Task: estimate the r²SCAN result for Nb<sub>4</sub>Cu<sub>8</sub>Y<sub>3</sub>Sr<sub>8</sub>SiO<sub>32</sub> in No. 1.
Answer: net magnetization 0.00 μB/atom

Task: estimate the r²SCAN result for In<sub>2</sub>CoZr<sub>6</sub> in No. 189 (remark: the magnetic order is undecided).
Answer: net magnetization 0.18 μB/atom

Q: What does r2SCAN+rVV10 give for Ga8BiAs7 in F-43m?
A: The net magnetization is 0.00 μB/atom.

Q: What does r²SCAN give for V<sub>4</sub>Ge<sub>2</sub>C in No. 189?
A: The net magnetization is 0.00 μB/atom.

Task: estimate the r2SCAN+rVV10 result for BaAg<sub>2</sub>MnAs<sub>2</sub>O<sub>8</sub> in No. 147.
Answer: net magnetization 0.00 μB/atom

Q: What does r2SCAN+rVV10 give for BaSe<sub>2</sub>S in No. 113?
A: The net magnetization is 0.00 μB/atom.

Q: What does r2SCAN+rVV10 give for SnBeAg<sub>2</sub>S<sub>4</sub> in No. 82?
A: The net magnetization is 0.00 μB/atom.

Q: What does r2SCAN+rVV10 give for InDy3Se2 in Immm (remark: 4f moments left out)?
A: The net magnetization is 0.00 μB/atom.